compound & symmetry & case & method & remark & result \\
\hline
alpha-quartz SiO2 & #154 & Mg-P pair (MgSi–PSi), total magnetization (μB): 1 for q = -2, 0 for q = -3 & HISS & one charge is never the lowest (negative U); the pair isn't bound at some charges; an unsure charge correction; one vibration describes it poorly; such values missed their lab check & Huang–Rhys factor in charge state -2, starting from the geometry of charge state -3 60; energy of the effective phonon mode at charge -2, 1D configuration coordinate for the -2/-3 transition 49 meV; Huang–Rhys factor in charge state -3, starting from the geometry of charge state -2 48; energy of the effective phonon mode at charge -3, 1D configuration coordinate for the -2/-3 transition 60 meV; emission FWHM at 0 K for hole capture in charge state -3 0.54 eV \\
Hf1 O4 Zr1 & #7 & Au substitutional on Hf (AuHf), total magnetization (μB): 1 for q = -2, 0 for q = -3 & HSE & it has rearranged away from the named sites; one vibration describes it poorly; such values missed their lab check & Huang–Rhys factor in charge state -2, starting from the geometry of charge state -3 88; energy of the effective phonon mode at charge -2, 1D configuration coordinate for the -2/-3 transition 17 meV; Huang–Rhys factor in charge state -3, starting from the geometry of charge state -2 74; energy of the effective phonon mode at charge -3, 1D configuration coordinate for the -2/-3 transition 16 meV; spectral width of the emission at T = 0 K (e⁻ capture, initial q = -2) 0.39 eV \\
β-Si3N4 & P63/m & C on Si's site, net spin 1 μB at charge +1 and 0 μB at charge 0 & r²SCAN & one vibration describes it poorly; one charge would lose its carrier to a band; from an extrapolated curve; such values missed their lab check & Huang–Rhys factor in charge state +1, starting from the geometry of charge state 0 23 \\
monoclinic Ga2O3 & - & Au substitutional on Ga (AuGa), Ga site, CN = 6 (O), d_avg = 2.00 Å, M = 1 μB (q = -1), 0 μB (q = -2) & DD-r2SCAN & it has rearranged away from the named sites; one vibration describes it poorly; such values missed their lab check & Huang–Rhys factor in charge state -1, starting from the geometry of charge state -2 120; energy of the effective phonon mode at charge -1, 1D configuration coordinate for the -1/-2 transition 13 meV; Huang–Rhys factor in charge state -2, starting from the geometry of charge state -1 130; energy of the effective phonon mode at charge -2, 1D configuration coordinate for the -1/-2 transition 13 meV \\
alpha-Al2O3 & - & Si substitutional on Al (SiAl), total magnetization (μB): 1 for q = -2, 0 for q = -3 & DD-r2SCAN & one vibration describes it poorly; such values missed their lab check & Huang–Rhys factor in charge state -2, starting from the geometry of charge state -3 58; energy of the effective phonon mode at charge -2, 1D configuration coordinate for the -2/-3 transition 43 meV; Huang–Rhys factor in charge state -3, starting from the geometry of charge state -2 44; energy of the effective phonon mode at charge -3, 1D configuration coordinate for the -2/-3 transition 39 meV; emission FWHM at 0 K for hole capture in charge state -3 0.59 eV \\